First-principles data

At the LDA level, PdNb(100) surface (space group C2/m, monoclinic) (film 9.1 angstroms in thickness) shows a work function Φ of 4.69 eV.

According to PBEsol, AlWO₄(010) surface (space group Cmmm, orthorhombic) (film 6.6 angstroms in thickness) has a specific surface energy of 0.81 J/m^2.

According to r²SCAN, Al₃PdY₃Si₂ (space group P-62m, hexagonal) has an average DOS within approximately ±0.2 eV of the Fermi level of 0.372 states/eV per atom.

At the r²SCAN level, a tantalum atom occupying a tungsten lattice site (Ta(W)) in Co₇Mo₅W (space group R3m, rhombohedral) (1 in every 4 substituted) shows an average DOS within approximately ±0.4 eV of the Fermi level of 1.061 states/eV per atom, a near-E_F spin polarization of -21.54 %, a net spin magnetic moment per cell of 45.82 μ_B and a largest atomic spin magnetic moment of 1.863 μ_B.

According to r2SCAN+rVV10, NiCl2 (space group P63mc) has an a-axis length of 3.450 Å, a unit cell dimension c of 11.44 Å, a D_calc of 3.651 g/cm³, a nearest-neighbor distance averaged over all atoms of 2.389 Å and an average spacing between adjacent layers of 5.719 Å. In experiments on NiCl2 (R-3m), the density is 3.55 g/cm³.

At the PBEsol level, a neutral Y vacancy (next to 5 Se and 1 Zn) in Y4ZnSe3 (space group I4/mmm) (32-atom cell, from the pure elements) shows a ΔE_f of 2.48 eV.

At the DD-RSH-CAM level, Bi substituting for Si in ZnSiO3 (space group Ibam) (1 in 8) (remark: doubtful) shows a calculated widest gap in the density of states around E_F of 4.149 eV.

According to HSE06, Ag₆GeSO₈ (space group I4₁/amd, tetragonal) has a calculated energy gap between occupied and unoccupied states of 0.802 eV.

According to PBEsol, FePt4Ni4 (space group I4/mmm) has a wavenumber of the lowest-lying optical phonon at the Brillouin zone centre (negative if imaginary) of 95.36 cm⁻¹.

According to M06-SX, InGdO₃ (space group P6₃cm, hexagonal) has a calculated widest gap in the density of states around E_F of 3.652 eV, a calculated energy gap between occupied and unoccupied states of 3.652 eV and a largest atomic spin magnetic moment of 6.889 μ_B.

At the MACE-MPA-0 (machine-learned potential) level, the (001) surface of BaAgCrTe3 (space group P21/m) (9.5 Å film) shows a specific surface energy of 0.28 J/m^2.

According to PET-MAD-S 1.6 (machine-learned potential), PdTi₂N(11-20) surface (space group P6₃/mmc, hexagonal) (film 4.4 angstroms in thickness) has a specific surface energy of 2.38 J/m^2.

According to PBEsol+SOC, the neutral chromium vacancy (V(Cr)) in Fe₃CrNb₂ (space group R-3m, rhombohedral) (supercell size: 24 atoms) has an average DOS within approximately ±0.4 eV of the Fermi level of 1.323 states/eV per atom, a net spin magnetic moment per cell of 8.082 μ_B, a largest atomic spin magnetic moment of 1.125 μ_B and a highest atom-resolved orbital moment m_L in absolute value of 0.057 μ_B.

According to HISS+SOC, InCuSrSe₃ (space group P2₁/m, monoclinic) (remark: doubtful) has a hole conductivity effective mass (directional harmonic mean) of 0.661 m₀.

According to r²SCAN, a slab cut parallel to the (101) plane of Zn₃Au₂Ni (about 9 Å thick, orientation given in the ordered crystal's axes, with palladium in place of the outermost gold) has a work function Φ of 4.40 eV.

At the HSE06 level, PbZnCu₂Te₄ (space group Fmm2, orthorhombic) shows an average DOS within approximately ±0.4 eV of the Fermi level of 0.148 states/eV per atom.

At the MACE-MPA-0 (machine-learned potential) level, Au₃TiMg₂ (space group P4/mmm, tetragonal) shows a volume of 17.8 Å^3/atom.

At the TM level, ordered Ga₀.₂Al₀.₈P₀.₈As₀.₂(010) surface (space group Cm, monoclinic) (film 5.8 angstroms in thickness) shows a valence band maximum below the vacuum level of 5.57 eV.

According to AM05, InSc₂N(001) surface (space group Cmcm, orthorhombic) (film 11.2 angstroms in thickness) has an average DOS within approximately ±0.2 eV of the Fermi level of 0.599 states/eV per atom.

According to HSE12s, filled skutterudite Ru₄ThP₁₂ has a calculated energy gap between occupied and unoccupied states of 0.176 eV.

According to HSE06, Co₄Rh (space group P-6m2, hexagonal) (remark: doubtful: the cell isn't fully relaxed) has an average DOS within approximately ±0.4 eV of the Fermi level of 0.357 states/eV per atom, a near-E_F spin polarization of -28.42 % and a largest atomic spin magnetic moment of 2.313 μ_B.

According to PBEsol, a chromium atom occupying a platinum lattice site (Cr(Pt)) in PtSn₃S₇Te (space group R3m, rhombohedral) (1 in every 4 substituted) has a substitution energy E_sub of -0.29 eV.

According to HSE06, CrTi₄N₅ (space group R-3m, rhombohedral) has a largest atomic spin magnetic moment of 2.396 μ_B.

According to r²SCAN, P substituting for Ge (next to 4 Ge) in SnGe3 (space group R3m) (8.33% P) has an average DOS within approximately ±0.4 eV of the Fermi level of 0.158 states/eV per atom.

At the HSEsol level, AuAgLa₄Si₄ (space group Cm, monoclinic) shows an average DOS within approximately ±0.4 eV of the Fermi level of 0.509 states/eV per atom.

At the r²SCAN level, a slab cut parallel to the (100) plane of CuKO₂ (thickness ~9 Å, Na replacing the outermost K atoms) shows a valence band maximum below the vacuum level of 4.76 eV.

According to r²SCAN, Zn₃Pt₄Sc₂ (space group C2/m, monoclinic) has an average DOS within approximately ±0.4 eV of the Fermi level of 0.315 states/eV per atom.

At the PBEsol level, ThBaSb₂ (space group R-3m, rhombohedral) shows an a-axis length of 4.615 Å, a unit cell dimension c of 23.60 Å, a D_calc of 7.014 g/cm³, a nearest-neighbor distance averaged over all atoms of 3.244 Å and a minimum distance between any two atoms of 3.170 Å.

According to HSE06, InPd₇(100) surface (space group I4/mmm, tetragonal) (film 9.8 angstroms in thickness) (remark: doubtful: it includes the strain energy of another functional's geometry) has a specific surface energy of 1.44 J/m^2.

At the r2SCAN+SOC level, Ag5Cu2 (space group I4/mmm) shows an average DOS within approximately ±0.2 eV of the Fermi level of 0.266 states/eV per atom.

At the PBEsol level, a neutral Hf vacancy in HfSiS (space group P4/nmm) (24-atom cell, from the pure elements) (remark: doubtful) shows a ΔE_f of 4.21 eV.

According to PBEsol, SnAu₂SrSeS₃ (space group P1, triclinic) (remark: doubtful) has an electron band mass of 0.41 m₀.